Simulation summary

When NiAs-type IrSn (under biaxial strain of +1.6% in the (0001) plane) is calculated with LDA, the calculated band gap is 0.00 eV. We ran PBEsol on rhombohedral TlYTe2 in R-3m (lattice parameters set to KYTe2 values) and found that its calculated smallest direct gap is 1.242 eV.